Relaxed structures from a DFT study of these cases:
- a regular Si-Si bond with added 2 H near the interface of SiO2 on Si0.75Ge0.25(001) strained to Si
- a regular Si-Si bond near the interface of SiO2 on Si0.75Ge0.25(001) strained to Si

They can include metastable forms and reference structures, such as a clean host or a free molecule. Learned potentials proposed many of the starting structures, and made any amorphous part.

A periodic cell (Ge20H8O69Si113, charge +1, net moment 1 μB), relaxed in r2SCAN:
210
Lattice="10.8886 0 0 0 10.8886 0 0.5327 0.1803 30.2467" pbc="T T T"
O 2.83 8.244 0.122
O 8.35 2.752 0.231
Si 1.668 7.151 0.547
Si 4.437 4.146 0.614
Si 3.955 9.367 0.579
Si 1.298 1.341 0.674
Si 7.276 1.607 0.737
Si 7.474 7.421 0.717
Si 9.165 9.146 0.706
Si 9.461 3.831 0.801
Si 2.834 5.46 1.804
Si 2.849 0.091 1.925
Si 8.34 5.574 1.937
Si 0.118 8.253 1.938
Si 5.604 8.252 1.898
Si 5.713 2.81 2.04
Si 0.079 2.673 2.146
Si 8.326 10.892 2.068
Si 4.227 6.824 3.204
Si 4.24 1.443 3.285
Si 1.53 4.127 3.281
Si 9.726 6.853 3.338
Si 1.501 9.605 3.294
Si 7.029 4.198 3.362
Si 6.878 9.595 3.365
Si 9.647 1.333 3.472
Si 2.901 8.22 4.615
Si 2.904 2.807 4.673
Si 8.343 2.806 4.749
Ge 0.17 5.463 4.728
Ge 5.559 5.502 4.701
Si 8.324 8.235 4.678
Ge 5.537 0.068 4.754
Ge 0.161 10.875 4.798
Ge 1.552 1.443 6.107
Ge 6.963 1.454 6.131
Si 4.223 4.127 6.103
Si 9.696 4.108 6.14
Ge 1.567 6.884 6.086
Ge 6.97 6.883 6.101
Si 4.188 9.544 6.096
Si 9.649 9.533 6.137
Si 8.336 0.049 7.504
Si 0.161 2.773 7.524
Si 5.581 2.809 7.506
Si 2.905 5.494 7.498
Si 8.333 5.478 7.486
Si 0.151 8.211 7.49
Si 5.575 8.237 7.494
Si 2.878 10.917 7.495
Si 4.225 1.425 8.817
Si 1.548 4.123 8.844
Si 9.677 6.856 8.825
Si 1.516 9.559 8.849
Si 6.969 9.573 8.835
Si 9.679 1.417 8.878
Si 6.98 4.129 8.856
Si 4.237 6.869 8.868
Ge 5.585 0.061 10.201
Si 2.918 2.784 10.217
Ge 11.036 5.48 10.21
Si 2.884 8.237 10.245
Si 8.328 8.209 10.198
Si 8.335 2.796 10.255
Ge 5.612 5.488 10.262
Ge 11.027 10.896 10.268
Ge 1.58 1.411 11.62
Ge 6.943 1.436 11.647
Si 4.248 4.107 11.638
Si 9.68 4.16 11.63
Ge 1.522 6.849 11.644
Si 9.633 9.51 11.63
Si 4.255 9.588 11.603
Ge 7.009 6.878 11.676
Si 11.076 2.814 12.933
Si 2.933 5.478 13.009
Si 10.972 8.166 13.03
Si 5.603 8.279 13.003
Si 2.971 10.94 13.022
Si 8.268 10.864 12.98
Si 5.592 2.814 13.08
Si 8.381 5.504 13.089
Si 9.652 1.435 14.141
Si 1.567 9.511 14.226
Si 1.57 4.1 14.325
Si 4.264 6.913 14.332
Si 7 4.16 14.431
Si 4.275 1.425 14.458
Si 6.936 9.554 14.457
Si 9.661 6.861 14.554
Si 10.847 10.734 15.313
H 9.829 9.667 15.508
Si 8.371 2.683 15.651
Si 2.794 8.157 15.69
Si 2.973 2.866 15.793
Ge 11.094 5.382 15.792
Ge 5.683 5.649 15.763
Si 8.2 8.196 15.931
Ge 5.599 10.932 15.903
O 0.362 0.361 16.796
Si 10.073 3.578 16.952
Si 4.147 4.473 17.002
Si 7.33 1.198 17.137
O 2.172 2.161 17.052
Si 1.804 6.525 17.11
Si 3.924 9.639 17.053
Si 0.642 1.806 17.464
Ge 6.749 7.062 17.468
O 8.49 0.141 17.632
O 2.999 5.506 17.571
H 2.973 10.581 17.699
Si 8.783 9.428 17.82
O 4.99 3.905 18.269
H 9.629 3.996 18.295
O 6.823 2.023 18.443
O 10.258 8.985 18.374
O 1.144 7.069 18.49
Si 5.204 8.535 18.61
H 7.902 8.997 18.93
O 0.498 1.549 19.03
Si 6.281 3.4 19.098
O 9.524 6.476 19.105
O 7.501 4.477 19.162
Si 10.688 7.627 19.183
Si 7.955 6.042 19.35
O 5.77 9.844 19.449
O 4.596 7.522 19.749
Si 10.916 1.234 20.521
O 5.75 3.115 20.577
O 9.299 1.068 20.691
O 11.051 8.048 20.698
O 7.733 6.379 20.935
Si 5.568 10.37 20.976
O 0.685 10.703 20.973
O 4.629 0.782 21.083
O 3.172 2.917 21.278
O 0.524 2.493 21.373
Si 4.471 7.638 21.369
Si 4.661 2.348 21.489
O 7.016 10.77 21.549
Si 10.933 9.368 21.634
Si 8.566 0.157 21.828
O 1.523 4.886 21.821
O 2.965 7.21 21.756
O 4.844 9.163 21.79
O 9.347 9.627 21.88
Si 1.767 3.275 22.021
O 5.484 6.648 22.135
Si 6.994 6.135 22.366
Si 2.308 6.031 22.648
O 7.007 4.571 22.806
O 5.199 2.582 23.002
O 0.802 9.114 23.03
O 8.727 0.913 23.239
O 3.517 5.246 23.385
O 1.75 2.769 23.548
O 7.647 6.998 23.574
Si 6.24 3.535 23.801
O 1.377 6.671 23.795
H 2.261 3.234 24.217
Si 0.649 8.044 24.228
O 9.991 7.72 24.446
O 7.257 2.589 24.621
Si 8.124 1.226 24.693
O 5.431 4.415 24.899
Si 4.002 5.155 24.911
Si 8.545 7.23 24.901
O 7.208 10.845 25.156
O 2.856 4.241 25.612
O 4.111 6.624 25.557
O 1.271 8.633 25.581
O 9.376 1.476 25.689
O 8.673 5.824 25.714
O 7.952 8.386 25.881
O 5.444 8.902 25.972
H 2.821 10.596 26.013
Si 6.907 9.596 26.146
O 0.785 2.76 26.408
Si 4.564 7.718 26.658
Si 2.141 9.467 26.654
Si 10.175 2.28 26.833
Si 2.073 3.611 26.873
O 9.347 3.636 27.184
Si 8.965 5.215 27.182
O 3.248 8.433 27.278
O 3.128 2.638 27.615
O 5.285 4.214 27.651
O 6.979 10.219 27.651
O 1.677 4.842 27.833
O 5.422 6.898 27.778
O 1.151 10.041 27.805
O 5.423 1.504 27.937
O 10.198 6.061 27.853
O 10.346 1.236 28.072
O 7.621 5.398 28.06
Si 4.598 2.86 28.241
Si 6.038 5.5 28.321
Si 6.187 0.282 28.687
Si 0.585 5.597 28.742
Si 11.033 10.834 28.78
O 9.932 9.793 29.38
O 1.359 6.818 29.476
H 7.732 7.363 29.529
O 5.114 10.254 29.491
O 7.238 0.977 29.695
O 4.471 3.136 29.839
O 10.916 4.533 29.818
H 2.361 2.457 29.929
O 5.791 5.412 29.932
O 0.925 0.422 30.114

A periodic cell (Ge20H8O69Si113, charge +1, net moment 1 μB), relaxed in r2SCAN:
210
Lattice="10.8886 0 0 0 10.8886 0 0.5327 0.1803 30.2467" pbc="T T T"
O 2.828 8.237 0.129
O 8.345 2.746 0.228
Si 4.421 4.138 0.6
Si 1.668 7.14 0.551
Si 3.953 9.357 0.59
Si 1.295 1.315 0.665
Si 7.27 1.596 0.723
Si 7.465 7.41 0.723
Si 9.159 9.131 0.712
Si 9.457 3.821 0.805
Si 2.83 5.452 1.808
Si 2.848 0.086 1.932
Si 8.335 5.565 1.942
Si 0.114 8.242 1.94
Si 5.599 8.244 1.909
Si 5.703 2.803 2.025
Si 0.076 2.656 2.14
Si 8.318 10.886 2.064
Si 4.218 6.82 3.212
Si 4.235 1.444 3.289
Si 1.521 4.119 3.281
Si 9.718 6.848 3.343
Si 1.493 9.601 3.296
Si 7.016 4.191 3.359
Si 6.872 9.594 3.37
Si 9.636 1.33 3.47
Si 2.894 8.221 4.621
Si 2.897 2.808 4.679
Si 8.335 2.806 4.749
Ge 0.164 5.46 4.732
Ge 5.553 5.5 4.705
Si 8.32 8.236 4.684
Ge 5.533 0.07 4.758
Ge 0.152 10.876 4.796
Ge 1.539 1.445 6.109
Ge 6.956 1.459 6.137
Si 4.214 4.134 6.11
Si 9.685 4.111 6.143
Ge 1.557 6.889 6.092
Ge 6.962 6.887 6.104
Si 4.179 9.55 6.102
Si 9.641 9.543 6.14
Si 8.328 0.055 7.514
Si 0.151 2.778 7.528
Si 5.575 2.819 7.512
Si 2.898 5.505 7.508
Si 8.325 5.486 7.491
Si 0.148 8.229 7.493
Si 5.568 8.244 7.5
Si 2.87 10.928 7.5
Si 4.21 1.445 8.822
Si 1.538 4.131 8.847
Si 9.666 6.88 8.819
Si 6.955 9.586 8.846
Si 9.665 1.43 8.89
Si 6.97 4.141 8.867
Si 4.23 6.883 8.881
Si 1.514 9.572 8.862
Ge 5.567 0.082 10.207
Si 2.914 2.808 10.232
Ge 11.03 5.508 10.193
Si 8.313 8.218 10.206
Si 8.321 2.812 10.272
Ge 5.599 5.496 10.279
Si 2.889 8.258 10.266
Ge 11.026 10.918 10.275
Ge 1.573 1.442 11.633
Si 9.664 4.211 11.615
Ge 1.536 6.842 11.642
Si 9.626 9.528 11.62
Si 4.251 9.624 11.635
Ge 6.903 1.465 11.664
Si 4.239 4.127 11.676
Ge 6.991 6.889 11.693
Si 11.088 2.903 12.906
Si 10.966 8.154 12.99
Si 5.602 8.301 13.028
Si 8.25 10.886 12.957
Si 2.957 0.09 13.058
Si 5.561 2.833 13.143
Si 2.94 5.503 13.062
Si 8.349 5.503 13.111
Si 9.602 1.548 14.028
Si 1.536 9.5 14.188
Si 1.572 4.123 14.38
Si 4.262 6.964 14.394
Si 6.969 4.183 14.508
Si 9.674 6.866 14.518
Si 6.968 9.563 14.463
Si 4.234 1.46 14.553
Si 10.908 10.93 15.123
H 9.76 10.054 15.503
Si 8.375 2.667 15.677
Si 2.769 8.227 15.734
Ge 11.083 5.426 15.81
Si 2.993 2.981 15.925
Ge 5.716 5.752 15.865
Si 8.318 8.233 15.918
Ge 5.614 10.922 15.904
O 0.803 0.771 16.335
Si 10.055 3.628 16.965
Si 4.12 4.637 17.109
Si 3.998 9.629 17.115
Si 7.346 1.13 17.151
Si 1.719 6.641 17.156
O 2.249 2.499 17.348
Si 0.716 1.95 17.434
H 10.802 9.877 17.363
Ge 6.956 7.108 17.532
Si 9.375 9.568 17.507
O 2.938 5.656 17.677
O 8.449 10.923 17.696
H 3.105 10.582 17.833
O 4.942 3.973 18.349
H 9.579 3.987 18.308
O 6.753 1.996 18.397
O 0.898 7.313 18.403
Si 5.355 8.518 18.634
O 11.2 1.242 18.82
O 9.449 8.691 18.901
Si 6.235 3.359 19.104
O 7.476 4.4 19.187
O 9.615 6.14 19.343
Si 7.991 5.923 19.429
Si 10.489 7.514 19.366
O 5.944 9.799 19.494
O 4.711 7.489 19.747
Si 10.89 1.151 20.396
O 5.757 3.037 20.592
O 9.292 1.049 20.706
O 11.039 7.973 20.816
O 0.668 10.651 20.934
O 0.598 2.489 21.043
O 7.678 6.321 20.979
Si 5.621 10.335 21.001
O 4.631 0.716 21.06
O 3.194 2.874 21.286
Si 4.502 7.604 21.359
Si 4.665 2.274 21.497
O 7.019 10.786 21.647
O 1.533 4.882 21.672
O 2.975 7.192 21.686
Si 10.93 9.35 21.679
O 4.878 9.124 21.789
Si 8.58 0.167 21.877
Si 1.734 3.266 21.876
O 9.357 9.639 21.962
O 5.451 6.603 22.19
Si 6.957 6.08 22.414
Si 2.286 6.012 22.554
O 6.97 4.514 22.844
O 5.195 2.489 23.014
O 0.82 9.142 23.074
O 8.746 0.964 23.266
O 3.457 5.208 23.334
O 1.524 2.784 23.399
O 7.618 6.948 23.612
O 1.331 6.644 23.687
Si 6.196 3.474 23.828
H 1.995 3.228 24.112
Si 0.639 8.005 24.209
O 9.975 7.695 24.413
Si 8.107 1.21 24.72
O 7.21 2.555 24.682
O 5.343 4.358 24.886
Si 3.929 5.123 24.865
Si 8.545 7.198 24.913
O 7.213 10.798 25.136
O 4.065 6.59 25.52
O 2.761 4.228 25.555
O 1.265 8.511 25.595
O 9.34 1.448 25.742
O 8.697 5.795 25.726
O 7.961 8.353 25.9
O 5.446 8.852 25.93
H 2.76 10.534 25.951
Si 6.9 9.557 26.134
O 0.766 2.722 26.401
Si 4.552 7.678 26.617
Si 2.118 9.407 26.635
Si 10.163 2.255 26.863
Si 2.049 3.59 26.85
O 9.353 3.619 27.222
Si 8.972 5.198 27.202
O 3.257 8.411 27.263
O 3.131 2.632 27.571
O 5.304 4.181 27.637
O 6.95 10.192 27.636
O 5.415 6.86 27.733
O 1.665 4.811 27.829
O 1.133 9.995 27.784
O 5.404 1.48 27.938
O 10.198 6.052 27.871
O 10.359 1.215 28.101
O 7.622 5.389 28.068
Si 4.589 2.844 28.225
Si 6.035 5.478 28.305
Si 6.18 0.263 28.682
Si 0.591 5.581 28.748
Si 11.04 10.795 28.782
O 9.929 9.767 29.384
O 1.377 6.8 29.472
H 7.717 7.357 29.536
O 5.118 10.241 29.505
O 7.244 0.966 29.674
O 4.442 3.135 29.821
O 10.923 4.526 29.832
H 2.339 2.428 29.907
O 5.769 5.406 29.915
O 0.953 0.366 30.111

A periodic cell (Ge20H8O69Si113), relaxed in r2SCAN:
210
Lattice="10.8886 0 0 0 10.8886 0 0.5327 0.1803 30.2467" pbc="T T T"
O 2.798 8.192 0.121
O 8.319 2.708 0.244
Si 1.637 7.104 0.574
Si 3.914 9.319 0.594
Si 1.248 1.287 0.704
Si 4.395 4.108 0.689
Si 7.445 7.365 0.728
Si 9.128 9.089 0.723
Si 7.239 1.574 0.77
Si 9.433 3.772 0.838
Si 2.793 5.421 1.833
Si 2.811 0.035 1.933
Si 8.314 5.52 1.943
Si 0.087 8.203 1.943
Si 5.571 8.201 1.891
Si 5.686 2.762 2.073
Si 8.291 10.841 2.066
Si 0.046 2.617 2.177
Si 4.206 6.775 3.217
Si 4.21 1.382 3.295
Si 1.502 4.072 3.301
Si 9.703 6.793 3.341
Si 1.473 9.545 3.308
Si 7.014 4.146 3.383
Si 6.848 9.537 3.362
Si 9.618 1.26 3.488
Si 2.879 8.164 4.607
Si 2.883 2.749 4.668
Si 8.325 2.74 4.744
Ge 0.142 5.405 4.728
Ge 5.539 5.447 4.697
Si 8.296 8.172 4.657
Ge 5.511 10.891 4.745
Ge 0.135 10.809 4.8
Ge 1.536 1.381 6.099
Ge 6.944 1.387 6.121
Si 9.68 4.038 6.134
Si 4.21 4.065 6.096
Ge 1.552 6.822 6.078
Ge 6.957 6.823 6.095
Si 4.168 9.479 6.09
Si 9.62 9.455 6.125
Si 0.15 2.706 7.501
Si 5.568 2.743 7.481
Si 2.893 5.429 7.472
Si 8.319 5.408 7.46
Si 11.014 8.138 7.462
Si 5.56 8.174 7.47
Si 2.862 10.855 7.467
Si 8.313 10.858 7.476
Si 9.667 1.333 8.837
Si 4.215 1.359 8.789
Si 1.547 4.05 8.818
Si 6.975 4.055 8.832
Si 4.227 6.805 8.843
Si 9.674 6.768 8.805
Si 1.489 9.496 8.807
Si 6.949 9.503 8.822
Si 8.322 8.126 10.149
Si 2.913 2.71 10.181
Si 8.335 2.703 10.2
Ge 5.605 5.415 10.213
Ge 11.042 5.391 10.177
Si 2.856 8.178 10.179
Ge 11.02 10.832 10.226
Ge 5.569 10.893 10.169
Si 4.192 9.548 11.54
Ge 1.573 1.343 11.592
Ge 6.946 1.366 11.615
Si 4.256 4.027 11.594
Si 9.714 4.021 11.575
Ge 1.53 6.779 11.592
Ge 7.015 6.789 11.628
Si 9.633 9.429 11.568
Si 11.098 2.715 12.946
Si 2.95 5.408 12.939
Si 5.554 8.222 12.858
Si 8.278 10.778 12.909
Si 5.602 2.75 13.042
Si 8.406 5.349 12.975
Si 10.97 8.086 12.956
Si 2.934 10.885 13.011
Si 9.668 1.292 14.134
Si 4.316 6.825 14.229
Si 1.528 9.424 14.207
Si 1.61 4.066 14.303
Si 6.883 9.475 14.301
Si 4.265 1.392 14.433
Si 7.036 4.072 14.389
Si 9.668 6.722 14.404
Si 10.851 10.63 15.384
Si 8.402 2.555 15.629
Ge 6.051 5.907 15.642
Si 7.894 7.776 15.585
Si 2.846 8.068 15.581
Si 3.125 2.977 15.784
Ge 11.131 5.358 15.764
H 9.83 9.597 15.757
Ge 5.613 10.874 15.812
O 0.592 0.428 16.713
Si 10.102 3.532 16.886
Si 3.995 9.527 16.942
Si 4.431 4.665 16.969
Si 7.335 1.053 17.118
O 2.309 2.361 17.102
Si 1.89 6.509 17.065
Si 0.781 1.871 17.424
O 3.178 5.583 17.518
H 3.013 10.468 17.548
Si 8.536 8.999 17.559
O 8.28 10.646 17.555
O 10.06 8.643 18.077
H 9.613 3.928 18.221
O 5.178 3.966 18.235
O 6.952 1.996 18.414
O 1.224 7.061 18.447
Si 5.02 8.726 18.852
O 0.541 1.535 18.975
Si 6.396 3.361 19.114
Si 10.713 7.542 19.097
Ge 7.166 7.921 19.072
O 7.57 4.491 19.279
O 9.733 6.239 19.288
O 5.255 10.207 19.55
Si 8.181 5.939 19.747
O 4.204 7.776 19.912
H 7.415 8.622 20.425
Si 10.947 1.361 20.488
O 11.032 8.248 20.515
O 5.792 2.989 20.562
O 9.327 1.243 20.697
O 0.68 10.848 21.043
Si 5.468 10.522 21.123
O 0.572 2.688 21.227
O 3.217 3.112 21.229
O 8.168 6.039 21.371
O 6.991 10.981 21.4
O 4.485 0.847 21.485
Si 4.519 7.728 21.508
Si 4.641 2.448 21.568
Si 10.889 9.469 21.567
Si 8.536 0.303 21.772
O 9.305 9.762 21.807
O 1.587 5.049 21.859
O 5.647 6.633 21.935
Si 1.795 3.424 21.962
O 5.047 9.197 21.971
O 3.078 7.365 22.123
Si 7.06 6.102 22.546
Si 2.344 6.112 22.813
O 0.704 9.069 22.957
O 5.106 2.753 23.083
O 6.98 4.585 23.089
O 8.627 0.988 23.231
O 1.727 2.828 23.455
O 3.537 5.268 23.512
O 7.513 7.069 23.766
O 1.325 6.691 23.92
Si 6.167 3.539 23.998
H 2.211 3.236 24.18
Si 0.586 8.095 24.235
O 9.929 7.779 24.502
Si 8.053 1.176 24.721
O 7.119 2.494 24.766
Si 8.517 7.252 25.026
O 5.366 4.385 25.119
Si 3.939 5.12 25.059
O 7.197 10.737 25.131
O 1.243 8.783 25.525
O 2.761 4.171 25.64
O 9.311 1.429 25.709
O 4.009 6.583 25.711
O 8.694 5.815 25.767
O 5.418 8.844 26.025
O 7.947 8.362 26.065
H 2.819 10.675 26.088
Si 6.869 9.563 26.206
O 0.705 2.691 26.433
Si 2.101 9.537 26.667
Si 4.496 7.716 26.755
Si 10.089 2.235 26.87
Si 1.974 3.56 26.91
O 9.275 3.601 27.211
Si 8.896 5.181 27.241
O 3.177 8.478 27.301
O 3.027 2.615 27.685
O 5.131 4.237 27.74
O 6.913 10.269 27.663
O 1.564 4.825 27.81
O 1.085 10.07 27.806
O 5.334 6.914 27.901
O 5.336 1.517 27.982
O 7.508 5.356 28.041
O 10.092 6.022 27.974
O 10.241 1.203 28.115
Si 4.494 2.855 28.317
Si 5.947 5.491 28.395
Si 6.11 0.293 28.724
Si 0.522 5.553 28.797
Si 10.956 10.808 28.813
O 9.881 9.732 29.386
O 1.325 6.766 29.501
H 7.717 7.305 29.537
O 5.053 10.227 29.499
O 7.169 0.972 29.722
H 2.297 2.389 29.942
O 4.395 3.107 29.913
O 10.917 4.451 29.86
O 5.769 5.367 30.006
O 0.842 0.388 30.148

A periodic cell (Ge20H8O69Si113, charge +1, net moment 1 μB), relaxed in r2SCAN:
210
Lattice="10.8886 0 0 0 10.8886 0 0.5327 0.1803 30.2467" pbc="T T T"
O 8.341 2.739 0.25
O 2.848 8.221 0.155
Si 4.411 4.108 0.602
Si 1.701 7.122 0.601
Si 3.966 9.342 0.631
Si 1.291 1.268 0.66
Si 7.274 1.579 0.745
Si 9.172 9.093 0.745
Si 7.468 7.389 0.76
Si 9.448 3.793 0.879
Si 2.848 5.43 1.833
Si 5.605 8.226 1.941
Si 2.844 0.066 1.952
Si 5.688 2.771 2.025
Si 8.323 5.544 1.98
Si 0.124 8.213 1.965
Si 8.326 10.866 2.072
Si 0.074 2.599 2.162
Si 4.224 6.8 3.248
Si 4.228 1.426 3.309
Si 1.52 4.088 3.289
Si 1.488 9.584 3.329
Si 6.99 4.169 3.378
Si 9.717 6.83 3.368
Si 6.879 9.583 3.39
Si 9.636 1.295 3.514
Si 2.893 8.208 4.634
Si 2.899 2.797 4.687
Ge 0.164 5.437 4.733
Ge 5.548 5.478 4.733
Si 8.323 8.226 4.692
Ge 5.533 0.057 4.765
Si 8.326 2.792 4.753
Ge 0.155 10.851 4.836
Ge 1.554 1.44 6.134
Si 4.201 4.118 6.139
Ge 1.549 6.874 6.101
Ge 6.963 6.883 6.117
Si 4.18 9.542 6.116
Ge 6.946 1.454 6.151
Si 9.674 4.107 6.15
Si 9.627 9.52 6.174
Si 8.311 0.05 7.519
Si 0.145 2.777 7.517
Si 5.569 2.807 7.527
Si 2.881 5.496 7.512
Si 8.326 5.492 7.496
Si 0.138 8.204 7.505
Si 5.573 8.244 7.499
Si 2.893 10.929 7.517
Si 1.501 9.581 8.845
Si 4.237 1.433 8.877
Si 9.659 1.432 8.876
Si 1.516 4.125 8.858
Si 6.966 4.147 8.864
Si 4.221 6.889 8.864
Si 9.659 6.869 8.862
Si 6.939 9.592 8.871
Si 2.888 2.796 10.227
Si 8.326 2.813 10.247
Ge 5.589 5.51 10.244
Ge 11.008 5.474 10.228
Si 2.877 8.273 10.218
Si 8.322 8.26 10.218
Ge 5.6 0.08 10.292
Ge 11.021 10.934 10.251
Si 4.222 4.132 11.621
Ge 1.518 6.882 11.593
Ge 6.974 6.92 11.65
Si 4.176 9.63 11.647
Si 9.643 9.588 11.643
Ge 1.543 1.436 11.654
Ge 7.009 1.481 11.729
Si 9.645 4.147 11.659
Si 11.079 2.848 12.995
Si 2.912 5.532 12.962
Si 8.313 5.515 13.042
Si 10.978 8.197 12.956
Si 5.574 8.328 12.972
Si 2.879 0.086 13.105
Si 5.53 2.821 13.063
Si 8.408 10.957 13.117
Si 1.568 4.198 14.33
Si 4.217 6.964 14.285
Si 1.471 9.486 14.305
Si 9.684 1.629 14.408
Si 6.869 4.225 14.376
Si 9.643 6.912 14.39
Si 6.893 9.67 14.372
Si 4.201 1.49 14.502
Si 8.227 2.878 15.699
Ge 11.078 5.555 15.714
Ge 5.542 5.658 15.719
Si 2.841 8.199 15.721
Si 8.201 8.257 15.671
O 10.718 1.115 15.826
Si 2.891 2.94 15.844
Ge 5.595 0.129 15.884
Si 0.352 10.349 16.118
Si 9.859 3.962 16.944
O 1.901 2.195 16.968
Si 7.298 1.271 17.144
Si 4.057 4.533 17.118
Si 1.758 6.628 17.12
Si 4.077 9.626 17.085
H 1.403 10.558 17.132
Si 0.305 2.12 17.21
Ge 6.841 7.085 17.151
Si 9.276 9.635 17.169
O 8.387 10.98 17.533
O 2.883 5.561 17.676
H 3.239 10.537 17.913
H 9.492 4.306 18.32
O 4.961 3.982 18.357
O 0.95 7.28 18.374
O 6.886 2.156 18.457
Si 5.458 8.475 18.538
O 9.671 8.844 18.545
O 10.871 1.268 18.55
Si 6.278 3.492 19.174
Si 10.529 7.648 19.25
O 7.389 4.679 19.312
O 9.58 6.341 19.426
O 6.088 9.752 19.382
O 4.802 7.469 19.65
H 7.288 7.181 19.813
Si 8.099 5.983 20.013
Si 10.848 1.3 20.19
O 0.728 2.65 20.599
O 5.796 3.078 20.642
O 9.313 1.305 20.729
O 11.057 8.196 20.669
O 0.662 10.836 20.779
O 4.669 0.678 20.869
Si 5.724 10.337 20.867
O 3.241 2.836 21.249
Si 4.718 7.564 21.277
Si 4.699 2.201 21.447
O 1.682 4.96 21.509
O 7.062 10.942 21.502
O 8.227 5.759 21.609
Si 10.945 9.538 21.567
Si 1.755 3.331 21.655
O 3.192 7.208 21.66
O 5.102 9.087 21.699
Si 8.591 0.356 21.844
O 9.378 9.831 21.852
O 5.735 6.526 21.98
Si 2.386 6.064 22.468
Si 7.041 5.898 22.71
O 5.178 2.256 22.991
O 0.789 9.259 22.975
O 1.298 2.816 23.114
O 6.756 4.408 23.233
O 8.661 1.067 23.283
O 3.482 5.235 23.326
O 1.338 6.745 23.483
H 1.593 3.255 23.919
O 7.493 6.885 23.904
Si 5.98 3.23 24.012
Si 0.621 8.07 24.075
O 9.954 7.724 24.308
Si 8.062 1.128 24.781
O 7.002 2.343 24.883
Si 3.777 5.033 24.894
O 4.949 3.942 25.023
Si 8.625 7.173 25.028
O 7.318 10.611 25.118
O 2.432 4.36 25.498
O 4.151 6.458 25.547
O 1.273 8.534 25.466
O 9.299 1.434 25.774
O 8.915 5.758 25.772
O 5.53 8.728 25.951
H 2.774 10.518 25.951
O 8.086 8.284 26.087
Si 6.964 9.457 26.204
O 0.734 2.644 26.438
Si 4.575 7.595 26.627
Si 2.112 9.369 26.577
Si 1.985 3.579 26.842
Si 10.132 2.2 26.92
O 3.243 8.343 27.171
O 9.362 3.579 27.313
Si 9.04 5.173 27.275
O 3.201 2.686 27.409
O 5.415 4.153 27.652
O 1.105 9.919 27.729
O 6.943 10.187 27.655
O 5.387 6.826 27.807
O 1.657 4.714 27.93
O 5.378 1.454 27.962
O 10.239 6.022 27.98
O 10.332 1.13 28.124
O 7.657 5.442 28.054
Si 4.604 2.853 28.191
Si 6.078 5.462 28.348
Si 6.173 0.253 28.71
Si 0.628 5.541 28.848
Si 11.05 10.712 28.778
O 9.953 9.691 29.404
O 1.439 6.77 29.508
O 5.129 10.222 29.539
H 7.718 7.35 29.57
O 7.249 0.965 29.68
O 4.378 3.17 29.773
H 2.321 2.391 29.899
O 10.957 4.517 29.949
O 5.827 5.359 29.953
O 1.007 0.292 30.075
